{"compound": "a-InGaZnO₄ obtained at a quenching rate of 270 K ps⁻¹", "system": "In atom (bonded to 4 O; to 5 O without the defect; 3.24 Å from the defect) at an O vacancy holding two H (charge 0; as two H on metals; the missing O was bonded to 2 In and 2 Zn; nearest metals Zn at 1.8 Å, Zn at 2.0 Å, In at 2.2 Å, Ga at 3.4 Å and Ga at 3.5 Å)", "method": "DFT-r2SCAN", "remark": "not checked against measurements; a learned potential made the glass; includes a lasting rearrangement of the glass; with the core hole its sign may differ", "ΔEB(In 1s, initial state) with respect to the pristine-film In average [eV]": -0.14, "In 1s binding energy shift in the initial-state approximation, relative to the same atom without the defect [eV]": -0.16}